Crystal & Symmetry & Theory & Result \\
\hline
Cu$_{2}$AgAu$_{6}$ & C2/m, No. 12 & r2SCAN meta-GGA & bulk modulus B 147 GPa \\
Ta$_{5}$Pd$_{2}$ & I4/mmm, No. 139 & r2SCAN meta-GGA & electric field gradient V$_{zz}$ at Pd -8.72 ×10²¹ V/m²; (V$_{xx}$ − V$_{yy}$)/V$_{zz}$ at the Pd site 0.00; Pd NQCC (absolute value) 139 MHz; highest nuclear quadrupole resonance frequency of palladium 41.7 MHz \\
Cs3Cr2Br9 & P63/mmc & r2SCAN+U+rVV10 & average spin moment per Cr atom including induced moments 3 μ_B \\
Cs$_{2}$RbScCl$_{6}$ & Fm-3m, No. 225 & r2SCAN+rVV10 & avg. Bader charge (Cs) 0.90 e; avg. Bader charge (Rb) 0.84 e; avg. Bader charge (Sc) 2.02 e; avg. Bader charge (Cl) -0.78 e \\
La2P3N7 & C2/c & r2SCAN meta-GGA & valence-band separation E$_{v1}$ − E$_{v2}$ 0.01 eV \\
YbAgGa2 & Pnma & r2SCAN meta-GGA & worst-axis ρ$_{0λ}$ 37.5 ×10⁻¹⁶ Ω m² \\
Ca2Mg2CuP3 & P63/mmc & r2SCAN meta-GGA & ΔE$_{f}$ -1.1 eV atom⁻¹ \\
Ca2Pd3InGa4 & P-4m2 & r2SCAN meta-GGA & ratio of absorption cross-section to particle volume for a small sphere suspended in water at wavelengths of 400 to 700 nm 32 μm²/μm³; ratio of absorption cross-section to particle volume for a small sphere suspended in water at wavelengths of 700 to 1350 nm 3.5 μm²/μm³ \\